Simulation summary

r2SCAN molecular dynamics gives the recoil ejection of MoF from the surface of initially bare Mo(100), then modified (added F: 7.6 per nm²) (kick along the outward normal to the group MoF as a whole with ligands that it shared with its neighbours, which has 8 Mo-Mo and 1 F-Mo bonds to the surface and whose Mo lies 1.60 Å below the highest atom, 0.79 nm² cell at 0 K, one trajectory after a recoil of 7.767 eV) a greatest force pulling the MoF back of 4.41 eV/Å, a rise of the MoF at the greatest force of 0.54 Å, an angle of its flight from the normal (as the MoF comes clear) of 28 degrees, a kinetic energy of its lateral motion (as the MoF comes clear) of 0.14 eV, a kinetic energy of its rotation and vibration (as the MoF comes clear) of 0.27 eV and a kinetic energy of the slab (as the MoF comes clear) of 0.29 eV.